First-principles data

Rb₂O, (101̄0)-oriented film, thickness ~14 Å, Na replacing the outermost Rb atoms by PBEsol -> electron affinity 2.52 eV
HfSi₂C₃ (Imm2), La_Hf center, substitution level 1/9 by PBEsol -> substitution energy 2.40 eV